Relaxed structures from a DFT study of these cases:
- an O vacancy with added N near the interface of amorphous HfO2 on amorphous SiO2 (model 2)
- an O vacancy near the interface of amorphous HfO2 on amorphous SiO2 (model 2)

They can include metastable forms and reference structures, such as a clean host or a free molecule. Learned potentials proposed many of the starting structures, and made any amorphous part.

A periodic cell (Hf40NO149Si35, charge +3), relaxed in r2SCAN:
225
Lattice="11 0 0 0 11 0 0 0 24.807" pbc="T T T"
O 7.834 5.728 0.044
O 2.603 5.784 0.004
Hf 7.76 1.741 0.136
O 2.383 9.867 0.336
O 7.283 8.218 0.427
O 4.91 9.503 0.517
Hf 1.494 0.776 0.607
O 0.87 7.524 0.724
Hf 8.857 9.473 0.716
O 8.919 3.177 0.814
Hf 6.651 4.494 1.071
Hf 10.576 4.213 1.33
O 5.391 6.156 1.286
Hf 4.628 1.845 1.448
O 4.525 3.817 1.466
O 0.398 2.242 1.602
O 8.222 0.183 1.672
O 6.623 2.357 1.709
Hf 3.398 5.519 1.743
Hf 5.406 8.095 1.806
O 3.405 7.742 2.033
Hf 1.59 8.706 2.07
O 1.537 4.542 2.158
O 9.748 8.665 2.239
O 0.652 10.667 2.153
O 2.895 1.117 2.379
O 7.349 4.893 2.817
O 10.207 5.593 2.788
O 5.269 0.605 3.001
O 6.47 9.293 3.05
Hf 7.186 0.258 3.357
Hf 0.463 1.33 3.425
O 1.076 7.355 3.587
Hf 9.956 7.453 3.766
O 3.13 5.533 3.879
Hf 1.035 5.263 3.955
O 5.355 7.112 4.004
O 2.325 9.684 4.134
Hf 3.615 0.283 4.163
O 10.801 3.176 4.274
O 8.093 7.329 4.528
Hf 7.137 5.523 4.598
O 10.015 0.749 4.711
O 7.479 1.829 4.653
O 1.903 1.313 4.777
Hf 6.384 8.619 5.048
O 7.814 10.116 4.992
O 10.61 8.968 5.102
O 4.302 1.971 5.178
O 5.403 4.454 5.226
O 10.626 6.095 5.321
O 4.841 10.023 5.327
Hf 4.236 6.131 5.442
Hf 9.37 2.59 5.64
O 8.027 4.075 5.575
O 1.674 4.529 5.81
Hf 1.562 8.958 5.825
Hf 6.126 2.639 5.875
Hf 2.603 2.764 6.047
O 6.299 6.749 6.227
O 2.925 7.496 6.228
Hf 9.433 10.357 6.15
O 5.888 0.979 7.055
O 8.787 1.111 7.084
Hf 0.096 5.468 7.096
O 2.677 10.253 7.062
O 6.255 8.995 7.162
O 1.435 1.892 7.34
O 9.973 3.794 7.338
O 0.179 9.967 7.382
O 8.84 8.815 7.453
Hf 4.743 10.235 7.464
O 4.23 5.717 7.636
O 3.744 3.175 7.655
O 0.862 7.425 7.713
O 6.854 3.341 7.766
Hf 7.364 7.423 7.877
O 9.352 6.325 8.046
O 1.622 4.944 8.38
Hf 2.83 6.861 8.38
Hf 7.145 1.342 8.706
Hf 10.358 8.373 8.705
Hf 1.42 10.957 8.729
Hf 8.506 4.362 8.753
O 6.801 5.632 8.811
Hf 5.11 4.202 8.878
O 3.973 8.523 8.871
Hf 1.941 2.965 9.02
O 5.707 10.863 9.201
O 3.081 1.013 9.265
O 0.449 1.588 9.605
O 8.733 2.526 9.621
O 7.319 8.186 9.743
O 5.765 2.458 9.807
O 10.434 10.102 9.928
O 8.047 0.068 10.096
O 1.777 9.408 10.051
O 3.445 3.556 10.227
O 0.619 4.156 10.405
O 2.81 6.651 10.448
O 8.618 5.443 10.478
O 10.634 7.479 10.513
Hf 9.803 0.966 10.642
O 5.102 5.389 10.572
Hf 4.339 1.351 10.836
Hf 6.376 9.8 10.765
Hf 3.489 8.572 10.947
Hf 6.789 6.46 10.994
O 4.335 10.33 11.181
N 1.051 4.869 11.31
O 5.437 8.034 11.412
Hf 3.431 4.984 11.733
Hf 0.341 9.086 11.707
O 6.13 0.795 11.908
Hf 10.029 5.872 11.892
O 0.423 0.408 12.032
O 2.777 1.723 11.983
O 9.576 3.841 12.153
O 8.484 7.354 12.264
O 8.71 1.325 12.569
O 2.178 9.043 12.692
O 7.426 9.859 12.663
O 6.609 5.649 12.779
Si 1.565 1.217 12.909
O 4.645 3.904 12.895
O 9.863 9.51 12.928
Si 7.278 0.523 12.972
O 0.286 7.257 12.957
Si 8.768 2.933 13.171
Si 8.524 8.683 13.201
O 7.191 3.168 13.255
O 2.622 5.972 13.284
Si 6.069 4.336 13.525
O 0.95 2.545 13.604
O 0.133 5.044 13.834
Si 1.214 6.318 13.953
O 2.17 0.256 14.063
Si 2.29 9.667 14.249
O 7.011 0.75 14.509
Si 0.111 3.539 14.548
O 9.573 3 14.58
O 8.123 8.325 14.694
O 3.698 9.113 14.778
O 6.053 4.526 15.123
O 1.081 9.268 15.254
O 1.349 6.774 15.493
O 8.305 5.845 15.695
Si 6.177 0.426 15.863
O 4.713 1.136 15.91
O 5.951 9.846 15.9
O 0.777 3.819 15.965
Si 8.53 7.44 15.997
Si 4.604 8.981 16.113
Si 0.646 8.044 16.25
Si 7.149 4.829 16.275
O 10.066 7.782 16.262
O 5.097 7.474 16.367
O 7.766 3.467 16.877
O 2.686 2.412 16.967
O 7.037 0.963 17.114
O 7.583 7.84 17.24
Si 4.155 1.853 17.278
Si 1.426 3.335 17.363
O 3.771 9.491 17.387
O 6.398 5.533 17.514
Si 6.152 7.112 17.558
O 5.319 2.896 17.709
Si 6.887 2.445 17.777
O 1.07 8.275 17.784
O 0.201 2.624 18.165
O 1.993 4.514 18.328
O 4.062 0.82 18.518
Si 3.633 10.299 18.785
O 5.565 7.54 18.96
Si 0.905 9.148 19.157
O 10.556 10.05 19.155
O 2.104 10.212 19.24
O 7.388 2.378 19.294
O 9.651 4.404 19.519
Si 10.645 3.102 19.616
Si 2.133 4.463 19.955
O 4.551 9.7 19.966
O 8.206 10.972 20.142
O 9.789 1.954 20.334
Si 5.24 8.297 20.328
Si 8.219 1.559 20.396
O 3.578 3.902 20.408
Si 9.536 10.08 20.403
O 0.955 3.474 20.5
O 7.928 6.308 20.505
O 0.904 8.234 20.494
O 1.925 5.914 20.582
O 9.114 8.56 20.614
Si 9.154 5.28 20.793
O 4.334 7.317 21.226
O 6.585 8.562 21.169
O 10.397 6.149 21.297
Si 0.841 6.847 21.323
Si 7.953 7.728 21.298
O 6.014 4.102 21.513
O 7.582 1.954 21.849
Si 4.427 3.923 21.776
O 10.239 10.596 21.77
O 8.616 4.326 21.995
Si 7.273 3.497 22.317
O 4.269 2.413 22.429
O 3.97 5.207 22.683
Si 4.393 6.797 22.753
O 1.19 7.012 22.892
O 8.285 7.539 22.886
O 3.922 10.681 23.117
O 5.877 6.778 23.401
Si 10.208 10.748 23.353
Si 4.288 1.22 23.497
O 3.627 8 23.578
O 0.354 0.768 23.838
O 6.937 3.374 23.907
O 8.744 0.229 23.98
Si 7.322 7.016 24.071
O 10.3 9.364 24.21
Si 3.713 9.474 24.236
Si 1.154 6.396 24.393
O 5.609 1.191 24.484
O 0.055 5.201 24.553
O 3.199 1.659 24.668

A periodic cell (Hf40NO149Si35, charge +4, net moment 1 μB), relaxed in r2SCAN:
225
Lattice="11 0 0 0 11 0 0 0 24.807" pbc="T T T"
O 7.898 5.771 0.026
Hf 7.771 1.765 0.098
O 2.404 9.911 0.307
O 7.313 8.249 0.437
O 4.957 9.551 0.47
Hf 1.501 0.84 0.645
O 8.98 3.168 0.747
O 0.841 7.492 0.753
Hf 8.884 9.504 0.757
Hf 6.7 4.537 1.047
O 5.44 6.197 1.215
Hf 10.6 4.224 1.308
Hf 4.67 1.891 1.418
O 4.566 3.862 1.384
Hf 3.444 5.569 1.551
O 8.239 0.214 1.7
O 0.411 2.27 1.701
O 6.655 2.42 1.668
Hf 5.455 8.132 1.754
O 3.445 7.805 1.874
Hf 1.649 8.753 1.97
O 1.595 4.558 2.082
O 0.689 10.693 2.172
O 9.73 8.671 2.314
O 2.912 1.206 2.396
O 7.491 4.952 2.766
O 10.316 5.588 2.818
O 5.33 0.573 2.903
O 6.514 9.264 3.061
Hf 7.224 0.23 3.397
Hf 0.557 1.333 3.518
O 3.211 5.807 3.58
O 1.136 7.45 3.666
Hf 10.015 7.41 3.761
Hf 1.241 5.25 3.899
O 2.442 9.643 3.915
O 5.448 7.039 3.976
Hf 3.701 0.254 4.082
O 10.961 3.139 4.44
Hf 7.241 5.49 4.573
O 8.199 7.303 4.638
O 7.525 1.793 4.696
O 10.095 0.697 4.804
O 2 1.208 4.892
O 5.531 4.37 5.036
Hf 6.378 8.552 5.036
O 7.826 10.06 5.039
O 4.419 1.886 5.065
O 10.647 8.915 5.242
Hf 4.235 5.9 5.289
O 10.837 5.99 5.323
O 4.852 9.988 5.287
O 2.478 4.446 5.404
Hf 1.657 8.789 5.487
O 8.187 4.089 5.592
Hf 9.416 2.537 5.685
Hf 6.128 2.613 5.932
Hf 2.825 2.674 6.102
O 2.868 7.282 6.111
O 6.308 6.627 6.235
Hf 9.417 10.303 6.228
O 2.595 10.08 6.872
O 5.953 0.869 7.054
O 8.763 1.061 7.143
O 6.19 8.921 7.126
Hf 10.785 5.661 7.183
O 4.364 3.034 7.293
O 10.179 3.595 7.441
Hf 4.742 10.261 7.445
O 1.68 1.964 7.607
O 4.26 5.583 7.604
O 0.008 10.201 7.639
O 8.815 8.787 7.706
O 7.004 3.299 7.825
O 0.706 7.416 7.788
O 1.548 4.888 7.883
O 8.984 6.133 7.914
Hf 7.257 7.359 7.869
Hf 2.732 6.692 8.103
Hf 1.61 0.031 8.547
Hf 7.196 1.257 8.704
Hf 5.247 4.12 8.73
Hf 0.747 3.256 8.889
O 3.74 8.252 8.888
Hf 10.458 8.649 8.902
O 3.538 0.3 8.962
Hf 8.537 4.358 9.042
O 6.768 5.555 9.002
O 5.916 10.646 9.216
O 10.495 4.728 9.644
O 0.381 1.405 9.672
O 5.566 2.284 9.675
O 8.714 2.435 9.666
O 6.675 8.008 9.699
O 1.482 9.377 9.97
O 7.986 0.136 10.321
O 2.337 6.364 10.257
O 1.998 4.138 10.417
O 10.078 9.992 10.393
O 4.933 4.844 10.598
O 10.437 7.423 10.556
Hf 4.451 0.935 10.677
Hf 3.309 8.485 10.834
Hf 9.78 1.01 10.867
N 1.655 5.34 10.868
O 8.411 5.373 10.95
Hf 6.656 9.692 10.852
Hf 6.558 6.362 10.987
O 4.619 9.9 11.246
Hf 10.394 5.574 11.492
O 2.771 1.438 11.581
O 4.624 7.178 11.602
O 9.996 3.175 11.89
Hf 0.139 9.055 11.896
O 6.006 0.953 11.995
O 7.556 7.961 11.953
O 0.389 0.319 12.229
Hf 4.109 5.292 12.4
O 2.135 8.972 12.625
Si 1.724 1.123 12.794
O 8.598 1.234 12.751
O 0.266 7.087 12.808
O 6.135 5.7 12.934
O 7.166 10.042 13.03
Si 7.071 0.675 13.134
Si 9.026 2.809 13.123
O 7.611 3.553 13.117
O 9.614 9.218 13.114
O 4.841 3.694 13.349
Si 8.121 8.697 13.294
O 2.619 5.958 13.503
O 1.325 2.488 13.569
O 0.222 4.871 13.599
Si 6.302 4.268 13.746
O 2.492 0.196 13.881
Si 1.11 6.251 13.939
Si 2.411 9.616 14.149
Si 0.371 3.438 14.446
O 9.844 2.875 14.512
O 6.778 1.185 14.601
O 7.838 7.867 14.613
O 3.75 8.99 14.754
O 1.146 9.316 15.118
O 6.511 4.475 15.295
O 1.012 6.779 15.448
O 5.964 9.965 15.758
Si 6.073 0.56 15.934
O 0.965 3.886 15.853
Si 8.543 7.468 16.039
O 4.588 1.176 16.062
O 8.652 5.832 16.068
Si 0.543 8.189 16.139
O 9.941 8.23 16.071
Si 4.679 9.018 16.086
O 5.188 7.521 16.377
Si 7.452 4.831 16.56
O 6.967 0.992 17.202
O 2.658 2.483 17.161
O 7.912 3.446 17.223
O 7.612 7.937 17.264
Si 4.124 1.927 17.438
Si 1.418 3.478 17.364
O 3.892 9.58 17.369
O 6.517 5.598 17.62
Si 6.208 7.169 17.599
O 0.974 8.359 17.675
O 5.326 2.966 17.791
Si 6.863 2.44 17.949
O 0.108 2.825 18.067
O 1.956 4.673 18.329
O 4.08 0.875 18.657
Si 3.653 10.334 18.793
O 5.586 7.625 18.968
Si 0.879 9.194 19.085
O 2.097 10.231 19.128
O 10.551 10.122 19.174
O 7.238 2.293 19.492
O 9.552 4.465 19.521
Si 10.583 3.194 19.562
Si 2.113 4.534 19.959
O 4.498 9.714 20.011
O 9.774 2.001 20.268
O 8.232 10.981 20.299
O 0.91 3.539 20.434
O 3.556 3.939 20.39
O 0.912 8.248 20.397
Si 5.25 8.344 20.352
Si 8.233 1.567 20.515
O 7.886 6.382 20.535
Si 9.584 10.109 20.465
O 9.148 8.588 20.627
O 1.94 5.947 20.677
Si 9.112 5.352 20.804
O 10.386 6.197 21.25
O 4.377 7.311 21.215
O 6.592 8.649 21.188
Si 0.817 6.914 21.306
Si 7.955 7.806 21.318
O 6.03 4.066 21.485
Si 4.435 3.934 21.746
O 10.325 10.593 21.827
O 7.701 2.001 22.005
O 8.604 4.418 22.03
O 4.247 2.432 22.401
Si 7.286 3.557 22.355
O 4.034 5.218 22.675
Si 4.433 6.812 22.744
O 1.083 7.151 22.885
O 8.318 7.628 22.9
O 3.931 10.712 23.088
O 5.923 6.815 23.384
Si 10.244 10.776 23.409
Si 4.288 1.249 23.476
O 3.658 8.028 23.549
O 0.332 0.859 23.897
O 6.918 3.453 23.936
O 8.746 0.194 24.004
Si 7.362 7.056 24.068
Si 3.745 9.506 24.205
Si 1.099 6.437 24.342
O 10.383 9.422 24.309
O 5.622 1.234 24.449
O 0.035 5.212 24.517
O 3.213 1.678 24.666
O 2.568 5.827 24.66

A periodic cell (Hf40NO149Si35, charge +4, net moment 1 μB), relaxed in r2SCAN:
225
Lattice="11 0 0 0 11 0 0 0 24.807" pbc="T T T"
O 7.886 5.75 0.022
Hf 7.764 1.747 0.11
O 2.41 9.89 0.31
O 7.319 8.229 0.442
O 4.961 9.517 0.46
Hf 1.489 0.812 0.611
O 8.957 3.165 0.777
O 0.842 7.487 0.759
Hf 8.891 9.483 0.755
Hf 6.701 4.515 1.055
O 5.438 6.178 1.228
Hf 10.596 4.208 1.325
Hf 4.65 1.875 1.423
O 4.563 3.846 1.39
Hf 3.441 5.552 1.569
O 8.238 0.192 1.692
O 0.417 2.253 1.658
O 6.64 2.388 1.684
Hf 5.457 8.114 1.757
O 3.446 7.786 1.898
Hf 1.65 8.74 1.983
O 1.592 4.543 2.097
O 0.684 10.678 2.149
O 9.742 8.656 2.314
O 2.878 1.205 2.417
O 7.482 4.943 2.776
O 10.316 5.585 2.832
O 5.304 0.527 2.878
O 6.525 9.243 3.057
Hf 7.21 0.217 3.374
Hf 0.62 1.331 3.481
O 3.215 5.759 3.609
O 1.147 7.435 3.683
Hf 10.026 7.406 3.77
Hf 1.231 5.229 3.916
O 2.429 9.655 3.93
O 5.452 7.033 3.993
Hf 3.711 0.249 4.104
O 10.964 3.146 4.36
Hf 7.232 5.494 4.579
O 8.209 7.295 4.645
O 7.545 1.778 4.655
O 10.145 0.691 4.775
O 2.026 1.234 4.905
O 4.463 1.896 5.044
Hf 6.401 8.553 5.039
O 7.851 10.062 5.02
O 5.521 4.38 5.06
O 10.659 8.909 5.247
Hf 4.237 5.917 5.311
O 10.838 5.98 5.35
O 4.875 9.988 5.291
O 2.428 4.466 5.485
Hf 1.665 8.8 5.514
Hf 9.421 2.522 5.601
O 8.138 4.046 5.58
Hf 6.175 2.626 5.926
Hf 2.876 2.685 6.101
O 2.885 7.3 6.135
Hf 9.444 10.316 6.208
O 6.325 6.643 6.25
O 2.632 10.099 6.869
O 5.995 0.884 7.048
O 8.796 1.091 7.094
O 6.243 8.943 7.122
Hf 10.853 5.7 7.216
O 4.412 3.038 7.288
O 10.231 3.596 7.346
Hf 4.78 10.267 7.459
O 1.704 1.968 7.582
O 4.267 5.6 7.623
O 0.042 10.24 7.622
O 8.87 8.8 7.709
O 7.043 3.32 7.838
O 0.75 7.455 7.774
O 9.035 6.114 7.906
Hf 7.304 7.384 7.87
O 1.577 4.88 8.075
Hf 2.774 6.74 8.145
Hf 1.661 0.044 8.547
Hf 7.229 1.284 8.699
Hf 5.293 4.143 8.718
Hf 0.612 3.192 8.764
O 3.785 8.324 8.867
Hf 10.508 8.71 8.918
O 3.584 0.328 8.967
O 6.799 5.597 8.972
Hf 8.543 4.401 9.066
O 5.967 10.658 9.204
O 8.819 2.449 9.595
O 0.43 1.408 9.694
O 5.612 2.295 9.671
O 10.514 4.689 9.68
O 6.713 8.033 9.691
O 1.49 9.434 9.944
O 2.254 6.631 10.262
O 7.997 0.207 10.353
O 10.074 10.019 10.41
O 5.041 4.853 10.578
O 10.435 7.458 10.557
Hf 4.487 0.965 10.7
Hf 3.327 8.534 10.835
Hf 6.697 9.71 10.844
Hf 9.797 1.061 10.897
O 8.417 5.385 10.941
N 1.606 5.612 10.925
O 2.338 4.532 11.038
Hf 6.54 6.374 10.993
O 4.675 9.933 11.253
Hf 10.401 5.637 11.491
O 2.794 1.454 11.594
O 4.595 7.173 11.559
O 9.979 3.122 11.9
Hf 0.127 9.099 11.93
O 6.007 1.023 12.036
O 7.564 7.98 11.957
O 0.409 0.328 12.241
Hf 4.025 5.253 12.338
O 2.14 9.007 12.615
Si 1.744 1.138 12.806
O 8.603 1.222 12.801
O 6.136 5.704 12.901
O 0.219 7.142 12.857
O 7.137 10.056 13.033
Si 9.009 2.807 13.149
O 7.589 3.541 13.128
O 9.592 9.27 13.127
Si 7.065 0.689 13.165
O 4.809 3.707 13.322
Si 8.106 8.722 13.303
O 2.627 6.049 13.496
O 1.323 2.495 13.578
O 0.251 4.893 13.566
Si 6.271 4.288 13.719
O 2.499 0.209 13.9
Si 1.114 6.288 13.941
Si 2.412 9.626 14.154
Si 0.378 3.468 14.436
O 9.844 2.928 14.524
O 6.779 1.177 14.64
O 7.83 7.887 14.618
O 3.743 8.995 14.764
O 1.135 9.31 15.105
O 6.469 4.492 15.274
O 1.003 6.774 15.464
O 0.977 3.915 15.843
O 5.957 9.954 15.784
Si 6.063 0.548 15.961
O 8.627 5.83 16.049
Si 8.532 7.467 16.039
O 4.575 1.161 16.078
Si 0.535 8.188 16.141
O 9.933 8.226 16.079
Si 4.665 9.013 16.1
O 5.17 7.515 16.389
Si 7.422 4.829 16.535
O 6.945 0.982 17.236
O 2.641 2.478 17.157
O 7.882 3.439 17.19
O 7.602 7.928 17.268
Si 4.105 1.92 17.445
Si 1.414 3.49 17.353
O 3.873 9.575 17.381
O 6.503 5.59 17.616
Si 6.198 7.161 17.603
O 0.974 8.362 17.675
O 5.303 2.963 17.798
Si 6.844 2.446 17.949
O 0.095 2.844 18.047
O 1.96 4.674 18.329
O 4.055 0.872 18.67
Si 3.637 10.329 18.805
O 5.585 7.619 18.975
Si 0.867 9.185 19.09
O 10.534 10.106 19.163
O 2.083 10.223 19.15
O 7.236 2.322 19.49
Si 10.572 3.193 19.548
O 9.539 4.461 19.52
Si 2.107 4.526 19.958
O 4.486 9.705 20.019
O 9.768 1.992 20.247
O 8.211 10.982 20.265
O 0.9 3.53 20.422
O 3.547 3.927 20.397
O 0.893 8.235 20.401
Si 5.239 8.334 20.357
Si 9.555 10.099 20.443
Si 8.226 1.566 20.497
O 7.867 6.367 20.543
O 9.118 8.579 20.61
O 1.928 5.934 20.683
Si 9.098 5.341 20.806
O 4.369 7.292 21.213
O 6.575 8.639 21.203
O 10.37 6.189 21.255
Si 0.804 6.901 21.312
Si 7.937 7.793 21.319
O 6.021 4.053 21.496
Si 4.426 3.919 21.751
O 10.289 10.582 21.808
O 7.699 1.985 21.993
O 8.597 4.402 22.033
O 4.241 2.415 22.406
Si 7.282 3.537 22.356
O 4.023 5.202 22.682
Si 4.425 6.795 22.744
O 1.073 7.128 22.892
O 8.31 7.614 22.9
O 3.928 10.694 23.09
O 5.911 6.806 23.392
Si 10.226 10.758 23.39
Si 4.287 1.231 23.478
O 3.642 8.009 23.544
O 0.328 0.834 23.864
O 6.918 3.426 23.939
O 8.74 0.184 24.005
Si 7.356 7.04 24.068
Si 3.744 9.483 24.202
O 10.374 9.403 24.289
Si 1.095 6.424 24.353
O 5.615 1.216 24.458
O 0.027 5.202 24.538
O 3.208 1.658 24.668
O 2.563 5.812 24.678

A periodic cell (Hf40NO149Si35, charge +4, net moment 1 μB), relaxed in r2SCAN:
225
Lattice="11 0 0 0 11 0 0 0 24.807" pbc="T T T"
Hf 7.893 1.876 0.072
O 8.038 5.891 0.123
O 2.465 10.021 0.263
O 7.303 8.348 0.438
O 5.002 9.748 0.604
Hf 1.645 0.956 0.732
O 9.171 3.219 0.693
O 0.911 7.542 0.681
Hf 8.891 9.609 0.741
Hf 6.821 4.634 1.105
Hf 10.749 4.311 1.252
O 5.57 6.285 1.268
Hf 4.868 1.944 1.445
O 4.701 3.916 1.389
Hf 3.58 5.637 1.491
O 8.318 0.303 1.745
O 6.833 2.53 1.667
O 3.521 7.864 1.77
Hf 5.531 8.238 1.811
O 0.519 2.36 1.886
Hf 1.74 8.819 1.873
O 1.728 4.661 2.017
O 0.778 10.758 2.212
O 3.159 1.129 2.299
O 9.72 8.733 2.274
O 10.418 5.606 2.785
O 7.611 4.968 2.85
O 5.536 0.841 3.149
O 6.559 9.425 3.108
Hf 7.42 0.354 3.539
O 3.345 5.944 3.498
O 1.177 7.551 3.516
Hf 0.35 1.272 3.58
Hf 10.04 7.457 3.694
Hf 1.404 5.455 3.811
O 2.579 9.59 3.815
Hf 3.73 0.256 4.028
O 5.46 7.161 3.958
O 9.701 0.732 4.633
O 8.247 7.349 4.616
Hf 7.421 5.47 4.676
O 1.891 1.019 4.783
O 7.477 2.088 4.886
O 4.111 1.964 5.044
O 0.121 2.936 4.975
O 5.675 4.38 5.072
Hf 6.346 8.601 5.062
O 10.678 9.044 5.125
O 2.59 4.501 5.232
O 0.03 6.205 5.227
O 7.726 10.127 5.182
Hf 4.32 5.893 5.253
O 4.782 9.973 5.324
Hf 1.693 8.794 5.36
O 8.842 4.538 5.704
Hf 9.292 2.514 5.855
Hf 5.775 2.513 5.976
Hf 2.454 2.695 6
O 2.861 7.258 6.015
O 6.356 6.589 6.2
Hf 9.386 10.22 6.282
Hf 10.556 5.482 6.933
O 2.475 10.013 6.852
O 5.822 0.778 7.048
O 8.765 0.974 7.214
O 6.057 8.82 7.158
O 4.096 3.027 7.265
Hf 4.594 10.142 7.467
O 1.506 1.816 7.565
O 1.351 4.698 7.566
O 4.209 5.56 7.564
O 8.707 8.725 7.631
O 6.903 3.223 7.724
O 9.985 3.507 7.683
O 0.586 7.222 7.736
O 10.907 10.02 7.683
Hf 7.192 7.289 7.892
Hf 2.6 6.62 7.967
O 9.05 6.2 8.108
Hf 1.459 10.93 8.551
Hf 7.082 1.186 8.696
Hf 5.14 4.059 8.703
O 3.611 8.19 8.769
Hf 0.732 3.207 8.869
Hf 10.345 8.371 8.866
O 3.388 0.172 8.983
O 6.752 5.451 8.975
Hf 8.529 4.272 9.133
O 5.789 10.593 9.219
O 5.441 2.203 9.605
O 0.258 1.35 9.658
O 6.549 7.925 9.696
O 8.525 2.371 9.763
O 10.563 4.599 9.855
O 2.304 3.998 10.024
O 1.382 9.191 9.965
O 2.244 6.24 10.108
O 7.901 0.005 10.257
O 10.012 9.857 10.34
Hf 4.349 0.853 10.645
O 4.97 4.749 10.603
O 10.338 7.307 10.606
Hf 9.703 0.825 10.835
N 2.31 5.071 10.803
Hf 3.224 8.388 10.751
Hf 6.551 9.611 10.849
O 8.325 5.313 11.006
Hf 6.444 6.265 10.985
O 4.517 9.808 11.226
O 2.673 1.366 11.551
Hf 10.235 5.427 11.614
O 4.488 7.06 11.558
Hf 0.082 8.905 11.852
O 5.929 0.879 11.951
O 9.9 3.249 11.974
O 7.432 7.896 11.95
O 0.302 0.227 12.196
Hf 3.994 5.2 12.419
O 2.091 8.863 12.583
O 8.533 1.19 12.694
Si 1.638 1.029 12.765
O 0.241 6.961 12.82
O 6.065 5.637 12.936
O 7.113 9.997 12.997
Si 7.005 0.628 13.09
O 9.547 9.111 13.064
Si 8.947 2.748 13.161
O 7.526 3.476 13.182
Si 8.044 8.635 13.267
O 4.765 3.625 13.38
O 1.239 2.388 13.553
O 2.579 5.878 13.604
O 0.172 4.783 13.666
O 2.434 0.103 13.829
Si 6.217 4.223 13.773
Si 1.06 6.164 13.999
Si 2.374 9.521 14.098
O 9.785 2.756 14.545
Si 0.312 3.327 14.472
O 6.749 1.134 14.565
O 7.763 7.842 14.609
O 3.718 8.94 14.743
O 1.103 9.231 15.059
O 6.431 4.457 15.322
O 0.926 6.714 15.5
O 5.935 9.938 15.745
Si 6.066 0.532 15.92
O 0.949 3.767 15.862
O 8.596 5.815 16.045
Si 8.488 7.451 16.025
O 9.883 8.219 16.047
O 4.593 1.172 16.055
Si 0.483 8.162 16.127
Si 4.652 8.987 16.074
O 5.158 7.493 16.395
Si 7.406 4.813 16.562
O 6.978 0.974 17.176
O 2.666 2.425 17.202
O 7.911 3.438 17.216
O 7.58 7.922 17.266
Si 4.151 1.908 17.444
Si 1.431 3.428 17.379
O 3.884 9.562 17.361
O 6.498 5.581 17.645
Si 6.182 7.151 17.617
O 0.914 8.416 17.653
O 5.348 2.949 17.798
Si 6.884 2.413 17.948
O 0.125 2.813 18.119
O 1.995 4.65 18.295
O 4.157 0.851 18.658
Si 3.67 10.329 18.78
O 5.581 7.607 18.996
Si 0.88 9.264 19.056
O 2.103 10.294 19.073
O 10.569 10.207 19.216
O 7.275 2.27 19.49
O 9.614 4.529 19.538
Si 10.627 3.244 19.605
Si 2.175 4.568 19.926
O 4.483 9.7 20.013
O 9.804 2.082 20.343
O 8.3 0.04 20.446
O 0.971 3.595 20.45
O 3.621 3.988 20.375
O 0.965 8.313 20.359
Si 5.279 8.361 20.369
O 7.979 6.476 20.541
Si 8.267 1.631 20.572
O 2.009 6.012 20.578
Si 9.676 10.197 20.56
O 9.244 8.678 20.745
Si 9.194 5.435 20.814
O 6.638 8.696 21.171
O 10.48 6.257 21.267
Si 0.912 6.975 21.256
O 4.426 7.356 21.277
Si 8.014 7.885 21.351
O 6.101 4.169 21.483
Si 4.504 4.002 21.729
O 10.479 10.695 21.885
O 7.733 2.111 22.05
O 8.674 4.518 22.049
O 4.354 2.499 22.387
Si 7.346 3.68 22.378
O 4.08 5.264 22.669
Si 4.508 6.851 22.8
O 1.245 7.222 22.822
O 8.35 7.706 22.941
O 4.077 10.804 23.116
O 6.011 6.756 23.417
Si 4.399 1.351 23.494
Si 10.363 10.876 23.47
O 3.853 8.134 23.625
O 8.831 0.279 24.005
O 0.416 0.97 24.015
O 7.016 3.596 23.969
Si 7.421 7.113 24.116
Si 1.223 6.504 24.276
Si 3.868 9.626 24.252
O 5.755 1.34 24.448
O 0.189 5.253 24.431
O 10.46 9.52 24.369
O 2.705 5.929 24.605
O 3.334 1.788 24.681
